First-principles data

K2SnSeS (P21/m) by r²SCAN+rVV10 => hole effective mass mh* at 18° from the (100) normal 1.1 mₑ, hole band mass in a direction inclined at 18° to [001] 1.6 mₑ, mh* along b 3.7 mₑ
Y6BSe3S2 (C2/m) by r2SCAN => plasma frequency ωp 3.98 eV, rms Fermi velocity ⟨v_F²⟩^(1/2) 6.26 ×10⁵ m/s, ρ0λ product 20.1 ×10⁻¹⁶ Ω m², ħω_p,min 3.34 eV, maximum Drude plasma frequency 4.30 eV, resistivity × MFP along the best axis 17.0 ×10⁻¹⁶ Ω m²
VMo8 intermetallic (I4/mmm) by r2SCAN => DOS(EF) 0.46 per eV per atom
MgCo4P12O36 (P1) by r²SCAN+U => average QTAIM atomic volume of Mg 4.7 Å3, average QTAIM atomic volume of Co 8.4 Å3, average QTAIM atomic volume of P 2.8 Å3, average QTAIM atomic volume of O 15.0 Å3
Ba2YCrO6 (Fm-3m) by r²SCAN+U => compression modulus 150 GPa
Ho3Os4Ge13 (holmium osmium germanide) (Pm-3n) by r2SCAN => atomic volume 18.2 A^3/atom
CaScNi4 intermetallic (F-43m) by r2SCAN => PDOS(EF) of calcium 3d orbitals per eV per atom of Ca 0.29, PDOS(EF) of scandium 3d orbitals per eV per atom of Sc 0.62, PDOS(EF) of nickel 3d orbitals per eV per atom of Ni 1.03
La6RuIrPt2 intermetallic (R3), recoil-free γ-ray resonance absorption by ruthenium-99 by r2SCAN => chemical isomer shift of Ru relative to ruthenium metal 0.29 mm/s, quadrupole coupling eQV_zz at the Ru site -0.09 mm/s, EFG Vzz (Ru) -1.13 ×10²¹ V/m², asymmetry parameter of the electric field gradient at Ru 0.00